Task: estimate the r²SCAN result for Mg on Si's site next to interstitial C in 4H-SiC in P63mc (on the quasi-cubic site of Si, net spin 0 μB at charge 0 and 1 μB at charge -1) (remark: such barriers missed their lab check, and real ones can be far lower).
Answer: classical hole trapping barrier from configuration-coordinate potential energy curves, defect charge -1 before capture 1.00 eV and Eb (Marcus), hole capture, q = -1 0.27 eV

Task: estimate the r²SCAN result for an O atom (bonded to 3 Ga and 1 Zn; to 3 Ga without the defect; 2.70 Å from the defect) at an O vacancy holding one H (charge -1; as H on metal; the missing O was bonded to 2 Ga and 1 Zn; nearest metals Ga at 1.4 Å, Ga at 1.8 Å, Zn at 2.8 Å, Ga at 3.2 Å and Ga at 3.3 Å) in amorphous Ga-Zn oxide (Ga:Zn = 5:1) (remark: not checked against measurements; a learned potential made the glass; metals trap two of the electrons; without the cell's charged background, about 0.2 eV higher per unit of positive charge; with the core hole its sign may differ).
Answer: ΔEB(O 1s, initial state) with respect to the pristine-film O average 0.01 eV and initial-state O 1s core-level binding energy shift relative to the same atom in the defect-free structure 0.35 eV

Task: estimate the CCSD(T)//ωB97X-D3(BJ) result for the gas-phase dissociative ionization e⁻ + LaH(NMe2)2 → La(NMe2)2 + H⁺ + 2 e⁻ (remark: not checked against measurements).
Answer: thermochemical threshold at 0 K 16.45 eV

Q: What does optB88-vdW//rev-vdW-DF2 give for the reaction MoH2Cp2* + H* → MoH2(Cp)* + CpH* on Mo(110) (remark: this method puts whole depositions too far uphill; an adsorbate's ring lies on the surface, and has nearly left its metal)?
A: The reaction energy E_rxn, non-interacting separate adsorbates is 0.27 eV.

Task: estimate the r2SCAN+rVV10//rev-vdW-DF2 result for SiH2I2* → SiH2I* + I* on the Si-terminated TaSi2(10-12) surface with 7.9 CH3/nm² preadsorbed (supercell area of 1.53 nm²) (remark: not checked against measurements; the surface itself rearranges; an adsorbed state may be short-lived; it may split as it lands; the layer rearranges into a higher form than its reference, and a lower one may exist; the layer has a lower arrangement that the search missed).
Answer: reaction energy E_rxn, non-interacting separate adsorbates -0.64 eV

Task: estimate the LDA + Landauer transport result for Mn substituting for Al at the Σ7 (321)[-111] symmetric tilt grain boundary in CsCl-type NiAl (1.09 solute atoms per nm²) (remark: the same calculation in r2SCAN missed its lab check on pure metals' clean boundaries; what a magnetic solute adds depends strongly on the functional; may not be converged).
Answer: spin-up RA product 1.36 fΩ m² and RA_↓ 1.62 fΩ m²

Task: estimate the r2SCAN+rVV10 result for the band of the C-C stretch of CH bonded to two C and Hf (mixed with the rock of CH3 bonded to N; the lower in wavenumber of 2 such; one mode per cell) at the reacting site after the step HfCp(NMe2)3 → Hf(C5H5)(NMe2)2* + NMe2* on bare Si(100), with buckled dimers (p(2×2)) (1.2 nm² cell) (remark: the product may have lower forms).
Answer: d_avg of the bonds involved in the stretching mode 1.417 angstrom, longitudinal Cartesian force constant between the bonded atoms 28.8 eV/Å² and relative contribution of the named vibration to the band 49 %

Q: What does r²SCAN give for Hf on Zr's site next to Ta on Zr's site in monoclinic ZrO2 in P21/c (charge +1) (remark: such values missed their lab check)?
A: The O 1s initial-state CLS (binding-energy scale, perfect-crystal reference) of one atom at a distance of 3.0 Å from the defect centre is 0.50 eV, the initial-state O 1s ΔBE referenced to the defect-free host (1 atom, distance to defect center 3.1 Å, algebraic minimum over 2 nonequivalent sites at that distance) is 0.12 eV, the initial-state ΔEB(O 1s) w.r.t. perfect crystal (one atom at r = 3.1 Å from defect center, higher-valued of 2 site types at this r) is 0.36 eV, the O 1s initial-state CLS (binding-energy scale, perfect-crystal reference) of one atom at a distance of 3.2 Å from the defect centre is 0.14 eV, the O 1s initial-state CLS (binding-energy scale, perfect-crystal reference) of one atom at a distance of 3.7 Å from the defect centre is 0.43 eV and the O 1s initial-state CLS (binding-energy scale, perfect-crystal reference) of one atom at a distance of 3.9 Å from the defect centre is 0.14 eV.

Task: estimate the harmonic transition-state theory on RPBE//rev-vdW-DF2 result for the reaction Al(CH3)* → Al* + CH3* on Al/Rh-terminated RhAl(110) precovered with 4.0 Cl per nm² (1.01 nm² cell) (remark: the layer rearranges into a higher form than its reference, and a lower one may exist; an adsorbed state may be short-lived; the barrier may be too high, as the path starts above the reactants' lowest state).
Answer: 300 °C reverse rate constant per site at unit coverages, log10(k/s⁻¹) 8.7

Task: estimate the r2SCAN + T-matrix and Boltzmann transport result for the Cu interstitial in monoclinic HfO2 in P2_1/c, monoclinic (defect charge +1, conc. 1E20 cm-3, w/o free-carrier scattering, directional avg.) (remark: this method missed its lab check on dopants that give free carriers; the defect's scattering is probably a little low; the host's anharmonic force constants fit less well than usual).
Answer: suppression of the phonon thermal conductivity at 300 K 13 % and defect contribution to the thermal resistivity at 300 K 12 m K/kW

Q: What does r2SCAN molecular dynamics give for the recoil ejection of Cl from the surface of reconstructed a-SiO2 surface with OH, further modified with 2.8 HCl per nm² (kick along the outward normal to the Cl atom, which has no covalent bonds to the surface and lies 0.25 Å below the highest atom, 1.45 nm² cell at 0 K, one trajectory after a recoil of 1.915 eV, the departing fragment being the kicked atoms with any ligands that hung on them, less any that have broken away) (remark: may be off, as the trajectory didn't conserve energy well; a learned potential made the glass)?
A: The backward pull on the departing fragment at 185.8 fs is 0.91 eV/Å and the backward pull on the departing fragment at 233.8 fs is 0.16 eV/Å.

Task: estimate the rev-vdW-DF2 result for the band of the antisymmetric deformation of CH3 bonded to N (mixed with the umbrella of CH3 bonded to N; 4 modes per cell) at the reacting site after the step SiMe3(NMe2) → SiMe3* + NMe2* on bare hexagonal La2O3(0001) (1.2 nm² cell) (remark: such values missed their lab check in r2SCAN+rVV10; the product may have lower forms).
Answer: intensity-weighted mean harmonic frequency 1439 1/cm